[r²SCAN with HSE06 band edges] VP/CdS (0001) (remark: this method failed its lab check): n-type Schottky barrier height = 0.38 eV, p-type Schottky barrier height = 1.79 eV
[r²SCAN+rVV10 with HSE06 band edges] perovskite LaLuO3 (100) grown on cubic CdS (110): VBO (LaLuO3 relative to CdS) = -0.86 eV, CBO (LaLuO3 relative to CdS) = 3.59 eV
[r²SCAN+rVV10] ML antimonene contacted by HfTe2: unrelaxed W_sep = 0.236 J/m2, equilibrium interlayer distance d_eq = 3.554 angstrom, work function Φ of the contact = 4.876 eV, change in E_vac after adding the 2D layer = -0.031 eV
[r²SCAN with HSE06 band edges] Ho/InP (100) (remark: this method failed a lab check: a barrier's change between two contacts on one III–V crystal; this method failed a lab check: a barrier's change between two nitrides or other such compounds on Si or Ge; 4f levels left out): n-type Schottky barrier height = 0.03 eV, p-type Schottky barrier height = 1.31 eV
[r²SCAN with HSE06 band edges] Pt3Ga/ZnO (10-10) (remark: this method failed its lab check): n-type Schottky barrier height = 0.24 eV, p-type Schottky barrier height = 2.26 eV
[r²SCAN with HSE06 band edges] amorphous HfSiO4/largely disordered Ba interface, with 7 interfacial O atoms per nm² (remark: a learned potential made the glass; doubtful): p-type Schottky barrier height = 5.184 eV
[r²SCAN with HSE06 band edges] YCu2/α-Ga2O3 (0001) (remark: this method failed its lab check): n-type Schottky barrier height = 0.32 eV, p-type Schottky barrier height = 4.31 eV
[r²SCAN with HSE06 band edges] TiP/4H-SiC (000-1) (remark: this method failed its lab check): n-type Schottky barrier height = 1.79 eV, p-type Schottky barrier height = 1.34 eV
[r²SCAN+rVV10] hexagonal BeO (11-20)/rhombohedral CaCN2 (11-20) interface: work per unit area to separate the interface into two free surfaces = 0.77 J/m2, shortest distance across the interface = 1.81 angstrom, interfacial dipole energy = 0.78 eV
[r²SCAN+rVV10 with HSE06 band edges] tetragonal Cs2HgO2 (101) grown on orthorhombic SnS (100): VBO (Cs2HgO2 relative to SnS) = -1.57 eV, CBO (Cs2HgO2 relative to SnS) = 0.61 eV
[r²SCAN+rVV10 with HSE06 band edges] Ru (0001)/Si3N4 (10−10) (β-silicon nitride structure) interface: n-type Schottky barrier height = 3.53 eV
[r²SCAN+rVV10] hexagonal Dy (0001)/perovskite GdScO3 (110) interface (remark: this method failed a lab check: work of separation): work per unit area to separate the interface into two free surfaces = 2.19 J/m2
[r²SCAN+rVV10] cubic NdSe (100)/cubic Si (100) interface: shortest distance across the interface = 2.88 angstrom, interfacial dipole energy = -2.48 eV
[r²SCAN with HSE06 band edges] Mo2B/Ge (110) (remark: this method failed its lab check): n-type Schottky barrier height = 0.41 eV, p-type Schottky barrier height = 0.24 eV
[r²SCAN] molybdenum replacing titanium at the interface of C54 TiSi2(111) on Si(001), impurity sheet density 1.12×10¹⁴ cm⁻² (remark: an idealized interface; this method failed its lab check): Schottky barrier height for electrons, φ_Bn = 0.32 eV, Φ_Bp = 0.46 eV
[r²SCAN+rVV10 with HSE06 band edges] Cu (111)/SiC (11−20) (4H structure) interface: n-type Schottky barrier height = 1.59 eV [expt.: Cu on SiC: Schottky barrier for electrons = 1.3 eV (300 K, n-type, highest reported value)]